| compound | symmetry | case | theory | remark | thermopower at room temperature for a doping level of 1e+18 cm⁻³ [μV K⁻¹] | thermopower at room temperature for a doping level of 1e+19 cm⁻³ [μV K⁻¹] | thermopower at room temperature for a doping level of 1e+20 cm⁻³ [μV K⁻¹] | thermopower at room temperature for a doping level of 1e+21 cm⁻³ [μV K⁻¹] |
|---|---|---|---|---|---|---|---|---|
| Ir2CaB2 | Fddd | free carriers (electrons) | r2SCAN + SOC | The undoped crystal's own electrons and holes change the coefficient by 10 μV/K or more up to 10²¹ per cm³ at 300 K, up to 10²¹ at 600 K and up to 10²¹ at 900 K, and the second set's often at heavier doping and lower temperature too. Those values, of which some even have their sign reversed, hang on the overlap, and on giving electrons and holes the same relaxation time. r2SCAN can close a real gap. HSE06 gives these bands no gap | 11 | 11 | 10 | 8 |